Task: estimate the r²SCAN + SOC result for CdO (Fm-3m).
Answer: spin-splitting energy ΔE (VB) 0.00 meV, valence-band spin-splitting coefficient α 0.00 eV Å, conduction band spin-splitting energy 0.00 meV and CB spin-splitting coefficient α 0.00 eV Å

Q: What does r²SCAN + SOC give for tetragonal Tl₃Zn₂Cl₂F₅ (#139)?
A: The spin-splitting energy ΔE (VB) is 0.00 meV, the valence-band spin-splitting coefficient α is 0.00 eV Å, the conduction band spin-splitting energy is 0.00 meV and the CB spin-splitting coefficient α is 0.00 eV Å.

Q: What does r²SCAN + SOC give for Hg2ZnS3 (Cmc21)?
A: The spin-splitting energy ΔE (VB) is 1 meV, the valence-band spin-splitting coefficient α is 0.14 eV Å, the conduction band spin-splitting energy is 0.00 meV and the CB spin-splitting coefficient α is 0.05 eV Å.

Q: What does r²SCAN + SOC give for monoclinic HgN₂Br₂ (#12)?
A: The spin-splitting energy ΔE (VB) is 0.00 meV, the valence-band spin-splitting coefficient α is 0.00 eV Å, the conduction band spin-splitting energy is 0.00 meV and the CB spin-splitting coefficient α is 0.00 eV Å.